Computed values

Calculations on Hf solute in VN in P$\bar{6}$m2, no. 187 (rich limits set by the pure elements or spontaneous vacancies, ignoring other compounds) with optB86b-vdW on r2SCAN geometries (remark: the same calculation in r2SCAN missed its lab check; this route is in doubt) yield an equilibrium E$_{a}$ for V-vacancy-assisted diffusion from the ground-state site, V-rich of 6.67 eV and an equilibrium activation energy Q for diffusion via V vacancies in the N-rich limit, measured from its lowest-energy site of 3.94 eV.
Calculations on Li on Ga's site in beta-Ga2O3 in C2/m (charge 0, spin 1, on the Ga site with 4 O at a mean 1.84 Å, about C1 symmetry, nucleus: O with 3 Ga at 1.85 to 2.00 Å, 4.93 Å from the atom with the most spin) with hybrid DFT (HSE06) yield a site-projected net spin of p character (PAW sphere) of 0.110 electrons.
Calculations on the reaction Hf-O + H2S → Hf-SH + H-O of one molecule with one Hf-O bond in HfO$_{2}$ in the amorphous state (mean over 3 typical bonds) with r2SCAN+rVV10 (remark: this method missed its lab check on reaction energies; a learned potential made the glass; the search is unsure in glasses with a metal; many such bonds gave no path; at some sites the attacked bond doesn't fully break; at some sites it includes a lasting rearrangement of the glass) yield an energy change on reaction, starting from the free gas and the gas-free glass (negative when favoured) of 2.97 eV.
With hybrid DFT (HSE06), we obtain for Be on In's site next to N on P's site in zinc-blende InP in F-43m (in its lowest form at each charge) (remark: the pair may not be bound) a relaxation volume for q = -1, E$_{F}$ at the VBM of -51.0 Å^3, a relaxation volume in charge state -1 with the Fermi level at the conduction band minimum of -65.2 Å^3, a strain derivative of the defect formation energy, dE_f/dε, for biaxial tension in the (001) plane, q = -1, E$_{F}$ at the VBM of 205 meV/%, a strain derivative of the defect formation energy for uniaxial stress along [110] (tensile strain positive), charge state -1, E$_{F}$ at the VBM, minimum over defect orientations of 90 meV/% and a strain coefficient of the formation energy (tension positive) for uniaxial loading along [110] with free lateral relaxation, most positive over orientations, charge -1, Fermi level at E$_{V}$ of 113 meV/%.